4H-SiC (P63mc), B on Si's site next to Mg on Si's site, 4H polytype, charge -1, spin 1, on the quasi-cubic site of Si and the quasi-cubic site of Si, about C1 symmetry, nucleus: Si with 4 C at 1.87 to 1.91 Å, 1.89 Å from the atom with the most spin; hybrid DFT (HSE06) (remark: the ground state is unsure); ∫(ρ↑ − ρ↓) dV over the atom's Voronoi cell: 0.011 electrons; site-projected net spin of s character (PAW sphere): -0.003 electrons; integrated p spin density inside the atomic PAW sphere: -0.007 electrons; Nd↑ − Nd↓ in the atom's PAW sphere: 0.012 electrons
diamond cubic Si (Fd-3m), Bi on Si's site next to S on Si's site, charge 0, spin 1/2, about Cs symmetry, nucleus: Si with 4 Si at 2.36 to 2.37 Å, 5.87 Å from the atom with the most spin, mean of 2 alike; hybrid DFT (HSE06) (remark: probably depends on the cell's size); ∫(ρ↑ − ρ↓) dV over the atom's Voronoi cell: 0.008 electrons; site-projected net spin of s character (PAW sphere): 0.002 electrons; integrated p spin density inside the atomic PAW sphere: 0.001 electrons
m-hafnium dioxide, Ba_Hf–S_O center, charge -1, spin 1/2, on the O site with 3 Hf at a mean 2.08 Å, about C1 symmetry, nucleus: Hf with 7 O at 2.05 to 2.24 Å and 1 S at 2.71 Å, 2.71 Å from the atom with the most spin; PBEsol on HSE06 geometries (remark: this charge is never the stable one); ∫(ρ↑ − ρ↓) dV over the atom's Voronoi cell: -0.004 electrons